cubic Mg6O8W (space group Fm-3m); MACE-MPA-0 (machine-learned potential); lowest optical phonon frequency at Γ (imaginary shown as negative): 128.7 cm⁻¹
trigonal CoInO6Sr (space group P-31c); PET-OMat-S (machine-learned potential); lowest optical phonon frequency at Γ (imaginary shown as negative): 60.93 cm⁻¹
rhombohedral Ta2Ti2W3 (space group R-3m); EAM (force field); lowest optical phonon frequency at Γ (imaginary shown as negative): 112.2 cm⁻¹
rhombohedral AuMg4Pd3 (space group R-3m); PET-MAD-S 1.6 (machine-learned potential); lowest optical phonon frequency at Γ (imaginary shown as negative): 66.10 cm⁻¹
monoclinic Co3Fe2Mn (space group C2/m); MACE-MPA-0 (machine-learned potential); lowest optical phonon frequency at Γ (imaginary shown as negative): 104.1 cm⁻¹
Ba3Tb2O5Cl2 (space group I4/mmm); GGA-PBEsol; lowest optical phonon frequency at Γ (imaginary shown as negative): -70.52 cm⁻¹
tetragonal ClHoIn2O4 (space group P4/mmm); SevenNet-0 (machine-learned potential); lowest optical phonon frequency at Γ (imaginary shown as negative): -116.8 cm⁻¹
tetragonal Pd2Sn2Sr (space group P4/nmm); PET-MAD-S 1.6 (machine-learned potential); lowest optical phonon frequency at Γ (imaginary shown as negative): 10.44 cm⁻¹
NbIr2Ru (space group Cmcm); MACE-MPA-0 (machine-learned potential); lowest optical phonon frequency at Γ (imaginary shown as negative): 92.01 cm⁻¹
rhombohedral AgCu2In4 (space group R-3m); GGA-PBEsol; lowest optical phonon frequency at Γ (imaginary shown as negative): 62.53 cm⁻¹
hexagonal La2O3, +1% uniaxial strain along [11-20]; GGA-PBEsol; lowest optical phonon frequency at Γ (imaginary shown as negative): 103.7 cm⁻¹; ⟨ε_∞⟩: 4.875; directionally averaged long-wavelength refractive index: 2.208 [expt.: unstrained La2O3 (P-3m1): electronic permittivity 4 (refractive index squared), refractive index 2.03 (at 589 nm)]
rhombohedral ClHLi2 (space group R-3m), +2% biaxial strain in the (0001) plane; PET-OMat-S (machine-learned potential); lowest optical phonon frequency at Γ (imaginary shown as negative): 147.3 cm⁻¹
monoclinic Al8MoTi3 (space group Cm); PET-OMat-S (machine-learned potential); lowest optical phonon frequency at Γ (imaginary shown as negative): 107.2 cm⁻¹
cubic ordered Rb0.5Na0.5CuH2 (space group F-43m); PET-OMat-S (machine-learned potential); lowest optical phonon frequency at Γ (imaginary shown as negative): -186.7 cm⁻¹
Cd5Hg2S7 (space group R3m); SevenNet-l3i5 (machine-learned potential); lowest optical phonon frequency at Γ (imaginary shown as negative): 18.29 cm⁻¹
orthorhombic Be2Cd3Te5 (space group Imm2); PET-OMat-S (machine-learned potential); lowest optical phonon frequency at Γ (imaginary shown as negative): 32.69 cm⁻¹